Calculated properties

Within r2SCAN+D3(BJ), a neutral Se vacancy (next to 3 Bi) in Ba2Bi2Se5 in P-3m1 (36-atom cell, from the pure elements) is found to have an energy of formation of 2.12 eV.
Within HSE12, a substitutional Mg impurity at the Al site (Mg$_\text{Al}$) in cubic AlRu$_2$Nb in Fm$\bar{3}$m (1 out of 8) is found to have a near-Fermi-level density of states (DOS, window half-width ≈ 0.4 eV) of 0.156 states/eV per atom.
A (010) film of BaAg (about 10 Å thick, with Au for the outermost Ag) was studied in optB88-vdW, where its near-Fermi-level density of states (DOS, window half-width ≈ 0.2 eV) equals 0.638 states/eV per atom.
Within HSE06, a (100) slab of tetragonal CoTa$_2$ in I4/mcm (12.1 Å thick) (remark: doubtful: it includes the strain energy of another functional's geometry) is found to have a γ$_{surf}$ of 3.17 J/m2.
orthorhombic MgCa$_2$Te$_2$S in Immm was studied in HSE06, where its V/N equals 27.6 A^3/atom.
Within HSEsol, a neutral Te vacancy defect (Vac$_\text{Te}$) in trigonal Hg$_2$Cd$_4$Se$_5$Te in P3m1 (48-atom simulation cell) is found to have a calculated largest E$_g$ near the Fermi energy of 0.727 eV and a calculated energy separation between the highest filled and lowest empty states of 0.727 eV.
Within SevenNet-0 (machine-learned potential), cubic Ru$_4$Ti$_3$Ta in Im$\bar{3}$m is found to have a shear sound speed (polycrystalline) of 2.125 km/s and a Debye temperature from elastic constants of 290.2 K.
Within vdW-DF3-opt1, a (110) slab of tetragonal AlRu$_2$Mo in P4/mmm (4.2 Å thick) is found to have a work function Φ of 4.94 eV.
A neutral Ir antisite on the Ge site (Ir$_\text{Ge}$) (4-fold site) in tetragonal RhIr$_4$La$_2$Ge$_3$ in P$\bar{4}$m2 (30-atom simulation cell) was studied in r2SCAN, where its average displacement of first-nearest-neighbor atoms away from the defect site equals 0.131 Å and its maximum change in position of a host atom equals 0.187 Å.
Within HSE06, a neutral Ru antisite on the vanadium site (Ru$_\text{V}$) (next to 2 Ru and 6 V) in cubic RuV$_7$ in Im$\bar{3}$m (32-atom simulation cell) is found to have a near-Fermi-level density of states (DOS, window half-width ≈ 0.4 eV) of 0.953 states/eV per atom.
Within HSE06, a neutral P-on-S antisite in Cs2Al2P2S in C2/m (35-atom cell) is found to have a calculated largest E$_g$ near the Fermi energy of 1.442 eV, a calculated energy separation between the highest filled and lowest empty states of 1.442 eV, a total spin moment per cell of 1 μB and a maximum spin magnetic moment on a single atom of 0.448 μB.
Within PBEsol, Ba5Zn4Ga in P4/mmm is found to have a formation energy of -0.17 eV/atom.
A (110) slab of monoclinic Cu$_8$Au$_2$Ge in C2/m (9.6 Å thick) was studied in HISS, where its near-Fermi-level density of states (DOS, window half-width ≈ 0.2 eV) equals 0.261 states/eV per atom.
Within r2SCAN+D3(BJ), a neutral S vacancy defect (Vac$_\text{S}$) (site 2 of 6) in trigonal Sn$_3$Ti$_2$S$_6$Se$_4$ in P3m1 (45-atom simulation cell) is found to have an average displacement of first-nearest-neighbor atoms away from the defect site of 0.383 Å and a maximum change in position of a host atom of 0.397 Å.
Within HSE06, Se substituting for N in Ti2N in P-3m1 (1 in 9) is found to have a near-Fermi-level density of states (DOS, window half-width ≈ 0.4 eV) of 0.435 states/eV per atom.
Within HSE06, a (100) slab of triclinic VO$_2$ in P$\bar{1}$ (4.6 Å thick) is found to have a magnetization M of 0.33 μB per atom.
Within r2SCAN, monoclinic Nb$_6$AlMg$_2$C$_3$ in Cm is found to have a V/N of 15.4 A^3/atom.
Within HSE06, a neutral Zr vacancy in Zr3PdNiCuAl3 in P-6 (27-atom cell) is found to have a near-Fermi-level density of states (DOS, window half-width ≈ 0.4 eV) of 0.501 states/eV per atom.
Within PBEsol, monoclinic MoW$_3$Ge$_2$Si$_6$ in C2/m is found to have a near-Fermi-level density of states (DOS, window half-width ≈ 0.4 eV) of 0.156 states/eV per atom.
Fe substituting for V in VMoRu in P4/nmm (1 in 8) was studied in r2SCAN, where its a-axis length equals 3.034 Å, its cell length c equals 9.237 Å, its average nearest-neighbor distance at the 8-coordinate dopant site equals 2.647 Å and its per-atom volume change ΔV/V$_0$ equals -0.275 %.
Within HSE06, the (010) surface of SrSbO2Cl in P21/m (4.2 Å film) is found to have an E$_{vac}$ − E$_{VBM}$ of 6.64 eV.
Within BEEF-vdW, a (010) slab of monoclinic NiHf$_2$GeSi in C2/m (7.7 Å thick) (remark: doubtful: it includes the strain energy of another functional's geometry) is found to have a γ$_{surf}$ of 2.29 J/m2.
Within rev-vdW-DF2, monoclinic Pt$_2$Se$_3$Te in C2/m is found to have an a-axis length of 12.08 Å, a cell parameter along the b axis of 3.865 Å, a cell length c of 12.06 Å, a density ρ of 9.651 g/cm³, a mean nearest-neighbor separation of 2.570 Å and a conventional unit-cell parameter β of 112.8 degrees.
A (110) slab of orthorhombic NiPdCo$_4$ in Amm2 (4.3 Å thick) was studied in r2SCAN, where its work function Φ equals 4.53 eV.